Simulation summary

With DFT (r2SCAN), we obtain for Ba₂Ge₃Si in P6̄m2, #187 a crystal density of 5.208 g/cm³, an average nearest-neighbor distance of 2.875 Å, an a of 4.411 Å, a c of 9.849 Å and a mean bond length between the Ge site and its 3 nearest neighbours of 2.547 Å. Calculations on TaRb₂SI₅ in I4mm, #107 (cell parameters taken from Rb₂TaSBr₅) with hybrid DFT (HSE06) yield a computed Eg (direct) of 1.401 eV. With EAM (force field), we obtain for Pt₂PdFe in P4/mmm, #123 (+1.5% strain applied along the [110] axis) a volume per atom of 13.9 A^3/atom. Calculations on Cs₂GeCl₅Br in I4mm, #107 with DFT (PBEsol) yield a me* of 0.56 m_e. Calculations on Cd4Zn4S5Se3 in R3m with DFT (PBEsol) (remark: without LO-TO splitting) yield a highest-frequency Γ mode without LO–TO splitting of 328 cm⁻¹. Calculations on Ba3MgCd2O6 in C2 with vdW-DF-cx (remark: doubtful: it includes the strain energy of another functional's geometry) yield a mixing enthalpy with respect to P3121 BaMgO₂ and P3121 BaCdO₂ of 0.866 meV per atom. Calculations on Al₂MgSe₃S in Cm, #8 with r2SCAN+D3(BJ)-ATM yield a volume per atom of 24.0 A^3/atom. With HSE06+D3(BJ), we obtain for V₂HfS₃Se₃ in P3m1, #156 (cell parameters taken from HfSn₂S₃Se₃) an average DOS within approximately ±0.2 eV of the Fermi level of 0.364 states/eV per atom, a spin polarization ratio near the Fermi energy of 74.91 % and a largest single-site spin moment (m_max) of 1.736 μ_B. Calculations on NbBSe in R3̄m, #166 (-0.75% strain applied along the [11̄00] axis) with HSE06+D3(BJ) yield an average DOS within approximately ±0.2 eV of the Fermi level of 0.175 states/eV per atom, a strain energy of 0.741 meV per atom and a uniaxial tensile stress (negative in compression) of -2.341 GPa. With DFT (r2SCAN), we obtain for TaNb3Mo4 in Pmmm (-0.8% uniaxial strain along [010]) a volume per atom of 16.6 A^3/atom. With hybrid DFT (HSE06), we obtain for Sc2Zn3Ge in R-3m a computed electronic band gap of 0.00 eV. Calculations on Sc2TiRuAl2 in I4mm with SevenNet-0 (machine-learned potential) (remark: doubtful: it relaxed to a cell whose proportions differ from the given one's by over 8%) yield a S-wave velocity of the polycrystalline material of 2.312 km/s and a Debye temperature from elastic wave velocities of 298.2 K. Calculations on WMoTi₆Ge₄ in C2/m, #12 with DFT (r2SCAN) (remark: without LO-TO splitting) yield a highest-frequency Γ mode without LO–TO splitting of 331 cm⁻¹. With hybrid DFT (HSE06), we obtain for AgPt₄Ca in F4̄3m, #216 an average DOS within approximately ±0.2 eV of the Fermi level of 0.421 states/eV per atom. With PET-MAD-S 1.6 (machine-learned potential), we obtain for Mg2CdZn2O5 in R-3m a compression modulus of 164 GPa. With DFT (PBEsol), we obtain for Nb5TaSn2 in P-4m2 a ΔHf of -0.20 eV atom⁻¹. With DFT (PBEsol), we obtain for NbPd2Zn3 in P4mm a compression modulus of 148 GPa. With hybrid DFT (HSE06), we obtain for Al4N3As in Pmm2 a wavenumber of the lowest-lying optical phonon at the Brillouin zone centre (negative if imaginary) of 129.7 cm⁻¹. With hybrid DFT (HSE06), we obtain for SnAuAs in R3m, #160 a computed electronic band gap of 1.33 eV. With r2SCAN+rVV10, we obtain for Mo₃WTe₈ in Imm2, #44 a ΔHf of -0.25 eV atom⁻¹. With PET-MAD-S 1.6 (machine-learned potential), we obtain for Al₃GaP₂Sb₂ in R3m, #160 a ΔHf of -0.36 eV atom⁻¹. With mBJ, we obtain for AgTlGeSe4 in I-4 a computed Eg (direct) of 0.901 eV. Calculations on Ge₆S₂Se₃Te in C2/m, #12 with DFT (PBEsol) (remark: without LO-TO splitting) yield a highest-frequency Γ mode without LO–TO splitting of 214 cm⁻¹. With DFT (r2SCAN), we obtain for GaCuCl₄ in I4̄, #82 (+2% biaxial strain in (001), no Poisson relaxation) an average nearest-neighbor distance of 2.219 Å, a minimum first-shell distance around Ga of 2.199 Å and a maximum first-shell Ga–neighbour separation r_max of 2.199 Å. With DFT (PBEsol), we obtain for WMo₅ in C2/m, #12 a mean bond length between the Mo site and its 14 nearest neighbours of 2.894 Å. With hybrid DFT (HSE06), we obtain for Pt₄Ti₃ in I4/mmm, #139 (-0.8% strain applied along the [100] axis) a volume per atom of 15.8 A^3/atom. With DFT (r2SCAN), we obtain for naumannite (Ag₂Se) a GH of 13.97 GPa, a VRH-averaged elastic modulus E of 39.11 GPa, a Poisson's ratio from the Hill-averaged bulk and shear moduli of 0.400, a vL (polycrystal) of 3.215 km/s, a S-wave velocity of the polycrystalline material of 1.312 km/s and a Debye temperature from elastic wave velocities of 162.6 K. Experiment gives Ag2Se (P212121) a Debye temperature of 141 K (298 K). With DFT (PBEsol), we obtain for Ag2CdTiTe4 in I-42m (remark: without LO-TO splitting) a highest-frequency Γ mode without LO–TO splitting of 273 cm⁻¹. With PET-MAD-S 1.6 (machine-learned potential), we obtain for K₂NaP in Fm3̄m, #225 a wavenumber of the lowest-lying optical phonon at the Brillouin zone centre (negative if imaginary) of -28.86 cm⁻¹. Calculations on YZrBi in I4/mmm with DFT (PBEsol) yield an average DOS within approximately ±0.2 eV of the Fermi level of 0.933 states/eV per atom, a GH of 38.75 GPa, a VRH-averaged elastic modulus E of 100.2 GPa, a C11 of 111.6 GPa, a C12 of 74.75 GPa and a C13 of 49.15 GPa. With PET-OMat-S (machine-learned potential), we obtain for Ni₂CuMgC in P4/mmm, #123 a GH of 61.17 GPa, a VRH-averaged elastic modulus E of 162.8 GPa, a C11 of 321.0 GPa, a C12 of 105.2 GPa, a C13 of 81.44 GPa and a C33 of 275.4 GPa. Calculations on Al₂GaInB₂Sb₆ in Cm, #8 with hybrid DFT (HSE06) yield a computed electronic band gap of 0.00 eV.